Sc₂Ni₂SnTe (113) surface (P4̄m2), no spin / r2SCAN+rVV10 / surface formation energy: 1.7 J/m^2
barium pyrocarbonate (C2/c) / DFT-HSE06 / mean atomic volume: 18 A^3/atom
delafossite copper(I) chromite, temperature: 300 / Boltzmann equation in r2SCAN / average relative linewidth ⟨Γ/ω⟩ at room temperature from the r2SCAN phonon Boltzmann equation: 0.76 % / proportion of κL due to wave-like phonon tunnelling at room temperature (Boltzmann equation, r2SCAN): 0.26 %
Na₂AgCu₃O₆ (C2/m) / r2SCAN+U / mass density: 5.26 g/cm3 / signed distance to the hull of all other phases (positive above): 40 meV per atom / total DOS at the Fermi energy: 0.06 per eV per atom
LiNbGa₂ (P4/mmm), spin-orbit: if heavy / DFT-r2SCAN / ρ(300 K) for 8 nm × 8 nm wire (r2SCAN, SOC-corrected where applicable): 25.8 micro-ohm cm
beta-YDS / DFT-HSE06 / ΔEf: -3.4 eV/atom
(OF₂)(SF₆) (P1) / r2SCAN+rVV10 / mean atomic volume: 13 A^3/atom
Ti₂VMn₅Co₄Ge₄ (P4̄2m) / DFT-r2SCAN / total magnetic moment per atom: 0.2 μB/atom
LaNpO₄ (P4/mmm) / r2SCAN+U / calculated band gap: 1.1 eV
Cs₃NiO₃ (P2₁/c) / r2SCAN+U / mass density: 5.11 g/cm3 / signed distance to the hull of all other phases (positive above): 7 meV per atom
MgBe₃Te₄ (P2₁) / r2SCAN+rVV10 / mean atomic volume: 25 A^3/atom
AlGe₂Te (P3̄m1) / r2SCAN+rVV10 / bulk modulus B0: 37 GPa
LiIn₂Bi (P4/mmm) / DFT-r2SCAN / mean atomic volume: 25 A^3/atom
TaW₂B (131) surface (Cmcm) / DFT-r2SCAN / surface formation energy: 3.6 J/m^2
CaBeGe (P63/mmc) / DFT-PBEsol / bulk modulus B0: 63 GPa
K₂CdZnP₂ (Pmma) / r2SCAN+rVV10 / mass density: 3.45 g/cm3 / signed distance to the hull of all other phases (positive above): 19 meV per atom / cohesion energy: 2.50 eV/atom
FeCoNi₆ (Fm3̄m) / DFT-r2SCAN / maximum on-site magnetic moment: 3.19 Bohr magnetons / net magnetization: 1.29 T / absolute value of the spin polarization at EF: 67 % / energetic preference for ferromagnetism over the lowest-lying alternative ordering: 17 meV per magnetic atom
NaScTi₂O₆ (R3) / DFT-r2SCAN / calculated band gap: 3.9 eV
FeGaN2 (I-42d) / r2SCAN+rVV10 / G: 79 GPa / Young's modulus of elasticity: 208 GPa
aluminium orthoborate (P6₃22) / G0W0@r2SCAN / smallest direct bandgap in single-shot GW (G₀W₀) with spin–orbit effects: 7.40 eV / calculated offset of the smallest direct gap above the band gap in G0W0 with SOC: 0.48 eV
TlIn (I4₁md) / r2SCAN, from the optical spectrum / Drude plasma frequency: 7.76 eV
HgZn₂Se₃ (P4₂/mnm) / DFT-r2SCAN / mean atomic volume: 26 A^3/atom
IrPdIn₂ (Fm3̄m), gap: HSE06 / r2SCAN, with independent particles / thickness giving an optical density (OD) of 3 at a wavelength of 193 nm: 48 nm / film RI at 193 nm: 2.29 / k_film(193 nm): 2.18
VWSi₄N₈ (Pmma) / DFT-r2SCAN / G: 78 GPa / Young's modulus of elasticity: 188 GPa